DFT results

r2SCAN meta-GGA run on O vacancy near the Al2O3/4H-SiC(0001) interface, 0.8 Å into the amorphous Al2O3 from interface 1, the Si face, (0001), of 4H-SiC against Al2O3, at a site bonded to 1 Al + 1 Si (remark: one site in one model; includes a wider rearrangement of the stack; a lower structure may be missing; the same calculation in HSE06 missed its lab check) finished: +2/0 CTL referenced to the 4H-SiC VBM = 0.67 eV
HSE06 hybrid DFT run on Si DB backed by three C atoms near the 4H-SiC(1-100)/SiO2 interface, 0.3 Å into the 4H-SiC from interface 1 (remark: one site in one model; this method failed its lab check) finished: +1/0 CTL referenced to the 4H-SiC VBM = 1.57 eV, +1/0 defect level measured down from the conduction-band bottom of 4H-SiC = 1.56 eV, ε(+1/0) − E_VBM, a-SiO2 = 3.72 eV, (+1/0) charge transition level below the CBM of amorphous SiO2 = 3.75 eV, 0/-1 CTL referenced to the 4H-SiC VBM = 2.95 eV, 0/-1 defect level measured down from the conduction-band bottom of 4H-SiC = 0.18 eV